- LaFeNi4 [P-6m2, no. 187]: r²SCAN spectral width of the indefinite-permittivity range 0.00 eV, mean imaginary part of the interband dielectric function from 800 to 2500 nm 45
- NbNi2B2 [I4/mmm, no. 139]: r²SCAN spectral width of the indefinite-permittivity range 0.00 eV, mean imaginary part of the interband dielectric function from 800 to 2500 nm 33
- Ba2Au2In [Cmmm, no. 65]: r²SCAN spectral width of the indefinite-permittivity range 0.00 eV, mean imaginary part of the interband dielectric function from 800 to 2500 nm 24
- SrScMg2 [P4/mmm, no. 123]: r²SCAN spectral width of the indefinite-permittivity range 0.00 eV, mean imaginary part of the interband dielectric function from 800 to 2500 nm 27
- Y6InSe3S2 [C2/m]: r²SCAN spectral width of the indefinite-permittivity range 0.00 eV, mean imaginary part of the interband dielectric function from 800 to 2500 nm 21
- CaMg2Rh2 [P4/mbm, no. 127]: r²SCAN spectral width of the indefinite-permittivity range 0.00 eV, mean imaginary part of the interband dielectric function from 800 to 2500 nm 36
- Sr3ScNb2O9 [P-3m1, no. 164]: r²SCAN spectral width of the indefinite-permittivity range 0.03 eV, mean imaginary part of the interband dielectric function from 800 to 2500 nm 0.26
- Ag3ZnGa2 [Pmmn, no. 59]: r²SCAN spectral width of the indefinite-permittivity range 0.00 eV, mean imaginary part of the interband dielectric function from 800 to 2500 nm 52
- La4AuAl [P21/m]: r²SCAN spectral width of the indefinite-permittivity range 0.00 eV, mean imaginary part of the interband dielectric function from 800 to 2500 nm 46
- Zn7Ga4Al [P-3m1]: r²SCAN spectral width of the indefinite-permittivity range 0.00 eV, mean imaginary part of the interband dielectric function from 800 to 2500 nm 60
- Sr2FeHfO6 [P4/mmm, no. 123]: r2SCAN+U spectral width of the indefinite-permittivity range 0.00 eV, mean imaginary part of the interband dielectric function from 800 to 2500 nm 2.0
- Ba2AuAl7 [P4mm, no. 99]: r²SCAN spectral width of the indefinite-permittivity range 0.00 eV, mean imaginary part of the interband dielectric function from 800 to 2500 nm 33